Calculated properties

| Formula | Space group | System | Method | ΔE_sub [eV] |
|---|---|---|---|---|
| Ge2CSi7 | P1, #1 | substitutional Al impurity at the Ge site (site 2 of 2), substitution level 1/8 | r2SCAN meta-GGA | 0.82 |